Computed values

formula & space group & system & theory & remark & result & experimental value \\
\hline
CdLi₂GeS₄ & I4̄2m, #121 & - & hybrid DFT (HSE06) & - & formation energy -0.95 eV/atom & - \\
In2BiTe & R-3m & - & hybrid DFT (HSE06) & - & density of states within about 0.2 eV of the Fermi level 0.301 states/eV per atom; mean Fermi velocity 11.64 10⁵ m/s & - \\
Sn₃In₂Cu₃ & R3̄m, #166 & - & MACE-MPA-0 (machine-learned potential) & - & elastic constant C44 22.69 GPa; Poisson's ratio (Hill average) 0.398; longitudinal speed of sound in a polycrystal 3.122 km/s; transverse speed of sound in a polycrystal 1.285 km/s; elastic Debye temperature 155.6 K & - \\
Sn₂Pb₃Se₅ & I4/mmm, #139 & +0.5% (001) biaxial strain & hybrid DFT (HSE06) & - & calculated smallest direct gap 0.180 eV & - \\
hexagonal Li3Sb & P63/mmc & +2.4% biaxial strain in the (0001) plane & DFT (PBEsol) & - & lattice constant a 4.754 Å; lattice constant c 8.252 Å; density 2.932 g/cm³; mean distance to the nearest neighbour 2.718 Å; shortest distance from Sb to its first shell of neighbours 2.745 Å; longest distance from Sb to its first shell of neighbours 3.057 Å & unstrained Li3Sb (hexagonal Na3As (D0_18) type, P63/mmc): a = 4.71, c = 8.326 Å (high-temperature modification); unstrained Li3Sb (hexagonal, P63/mmc): density = 2.96 g/cm³ (calculated from crystal structure) \\
AlZn₄Pd₅ & P4/mmm, #123 & - & r2SCAN+SOC & - & formation energy -0.65 eV/atom & - \\
Bi₂FeBa₇O₂ & I4/mmm, #139 & - & DFT (r2SCAN) & doubtful & formation energy -1.30 eV/atom & - \\
CdBa₂SeO₆ & Fm3̄m, #225 & - & DFT (PBEsol) & - & longitudinal speed of sound in a polycrystal 5.536 km/s; transverse speed of sound in a polycrystal 3.017 km/s; elastic Debye temperature 420.5 K & - \\
Al₄InAs₄Sb & R3m, #160 & +0.5% (0001) biaxial strain & DFT (PBEsol) & - & hole mass (harmonic mean over directions) 0.212 m_e; energy relative to the unstrained cell 0.514 meV/atom; mean in-plane stress, positive in tension 0.667 GPa & - \\
Mo₂W₂Se₃Te₅ & P3m1, #156 & - & DFT-LDA & doubtful: it includes the strain energy of another functional's geometry & formation energy -0.34 eV/atom & - \\
CrMn2AlB4 & Pmmm & - & DFT (PBEsol) & - & elastic Debye temperature 864.3 K & - \\
Ni₃Fe₄Co₂ & C2/m, #12 & - & EAM (force field) & - & lowest optical phonon at the zone centre (negative if imaginary) 86.86 cm⁻¹ & - \\